First-principles data

Formula & System & Method & Remark & Stable charge state throughout the Si band gap [e] \\
\hline
regular Si-Si bond with an added S atom near the SiO$_{2}$/Si(001) interface & 0.2 Å into the a-SiO$_{2}$ from interface 2 & HISS & one site in one model; shallow levels aren't counted; includes a wider rearrangement of the stack & 0.00 \\
a Si vacancy with added 4 H near the interface of Si3N4 on Si(001) & 3.8 Å into the Si from interface 1 & HISS & one site in one model; shallow levels aren't counted & 0.00 \\
P substituting for Si near the interface between Si$_{4}$O$_{5}$N$_{2}$ and Si(001) & 1.6 Å from interface 2 in a-Si$_{4}$O$_{5}$N$_{2}$, coordinated by 1 N and 3 O & r²SCAN & one site in one model; shallow levels aren't counted & 1 \\
Si dangling bond (backed by two Si and one O) with added F near the interface of Al-doped HfO2/SiO2 on Si(001) & interface 1 (SiO$_{2}$ on the upper Si(001) face), 0.6 Å into the Si & r²SCAN & one site in one model; shallow levels aren't counted; a lower structure may be missing & 0.00 \\
triply Si-backbonded Si dangling-bond defect with additional S close to where HfO$_{2}$ meets the (001) face of silicon & interface 1 (HfO$_{2}$ on the upper Si(001) face), 0.6 Å into the Si & r²SCAN & one site in one model; shallow levels aren't counted; a lower structure may be missing; the passivant also bonds to other atoms; the defect moves or rebonds away from this site & 0.00 \\